DFT results

At the r²SCAN+rVV10 level, a free-standing (101) film of 8 cation layers cut from polar orthorhombic (Pca21) Hf0.5Zr0.5O2 (polar axis c, Hf and Zr in alternate planes, with 5 H2O taken up on each face per 37 Å² cell) (remark: not checked against measurements) shows a mean Bader charge of H2O bound to no cations (at the polarization's negative face) of 0.00 e, a mean bond length ⟨d⟩ between H2O and its 1 cation neighbour on the face with negative bound charge of 2.22 Å and a mean Bader charge of H2O ligands bound to 1 cation on the face at the negative end of the polarization of -0.01 e.
At the r²SCAN+rVV10 level, a vacuum-separated HfO2 (001) slab containing 6 cation planes and constructed from the tetragonal structure (space group P42/nmc) (indices for (a, b, c) = (3.6, 3.6, 5.2) Å, 4 H2O(ads) per 25 Å² on each side) (remark: not checked against measurements; the film left that phase as it relaxed, and what it became depends on the search; some molecules are loosely bound and turn easily; sensitive to the arrangement of H) shows a mean Bader charge of H2O bound to no cations (at the face with the lower vacuum level) of 0.00 e.
At the r²SCAN+rVV10 level, a substrate-free ZrO2 film with a thickness of 8 cation layers, cut parallel to the (011) plane of the polar Pca21 crystal (polar c axis, 38 Å² surface cell with 3 H2O adsorbed per face and 1 H⁺ moved from the P+ face to the P− face) (remark: not checked against measurements) shows a mean Bader charge of H2O bound to no cations (at the polarization's negative face) of 0.00 e, a mean bond length ⟨d⟩ between H2O and its 1 cation neighbour on the face with negative bound charge of 2.28 Å and a mean Bader charge of H2O ligands bound to 1 cation on the face at the negative end of the polarization of 0.01 e.